Computed values

We ran r2SCAN+rVV10 on Rh2CuSb (I4/mmm) and found that its plasma frequency along a is 5.15 eV, its plasma frequency along b is 5.15 eV, its plasma frequency along c is 7.40 eV and its highest plasma frequency of any direction is 7.40 eV.